First-principles data

At the the study of adsorption in HSE06 (starting from r2SCAN's structures) level, a (211)-oriented orthorhombic YCrB4 surface (#55) shows a HSE06 adsorption energy of O of -2.56 eV, a HSE06 adsorption energy of S of -2.69 eV and an E_ads(O) − E_ads(S) (HSE06) of 0.14 eV.